DFT results

Crystal & Space group & Theory & Result \\
\hline
HfCd & #129 & r2SCAN meta-GGA & interband ε2 (0.5 eV) 26; interband ε2 (0.75 eV) 35; interband ε2 (1 eV) 33; interband ε2 (1.25 eV) 25; interband ε2 (1.5 eV) 25; interband ε2 (2 eV) 25 \\
Sc$_3$HfRu$_4$ & #166 & r2SCAN meta-GGA & interband ε2 (3 eV) 13; interband ε2 (5 eV) 13 \\
FeNiP & #129 & r2SCAN meta-GGA & interband ε2 (3 eV) 14; interband ε2 (5 eV) 9.2 \\
Fe$_2$PtGa & #123 & r2SCAN meta-GGA & interband ε2 (0.5 eV) 35; interband ε2 (0.75 eV) 49; interband ε2 (1 eV) 45; interband ε2 (1.25 eV) 33; interband ε2 (1.5 eV) 27; interband ε2 (2 eV) 19 \\
SmRh$_3$ & #194 & r2SCAN meta-GGA & interband ε2 (0.5 eV) 100; interband ε2 (0.75 eV) 64; interband ε2 (1 eV) 49; interband ε2 (1.25 eV) 45; interband ε2 (1.5 eV) 43; interband ε2 (2 eV) 30 \\
Sc$_4$ZnIn$_3$ & #123 & r2SCAN meta-GGA & interband ε2 (0.5 eV) 35; interband ε2 (0.75 eV) 36; interband ε2 (1 eV) 30; interband ε2 (1.25 eV) 28; interband ε2 (1.5 eV) 26; interband ε2 (2 eV) 19 \\
SrLa4Se5 & I4/mmm & r2SCAN+rVV10 & interband ε2 (3 eV) 1.2; interband ε2 (5 eV) 7.4 \\
Y$_3$AsSe$_2$ & #71 & r2SCAN meta-GGA & interband ε2 (3 eV) 3.1; interband ε2 (5 eV) 7.9 \\
Sc$_3$Al$_3$C & #227 & r2SCAN meta-GGA & interband ε2 (0.5 eV) 90; interband ε2 (0.75 eV) 50; interband ε2 (1 eV) 18; interband ε2 (1.25 eV) 12; interband ε2 (1.5 eV) 16; interband ε2 (2 eV) 21 \\
HfAg$_2$Zn$_3$ & #191 & r2SCAN meta-GGA & interband ε2 (3 eV) 9.6; interband ε2 (5 eV) 7.7 \\
MgZn$_4$Sn & #216 & r2SCAN meta-GGA & interband ε2 (0.5 eV) 195; interband ε2 (0.75 eV) 127; interband ε2 (1 eV) 93; interband ε2 (1.25 eV) 61; interband ε2 (1.5 eV) 40; interband ε2 (2 eV) 16 \\
Sr4GeSi3 & Pmm2 & r2SCAN meta-GGA & interband ε2 (3 eV) 12; interband ε2 (5 eV) 6.2 \\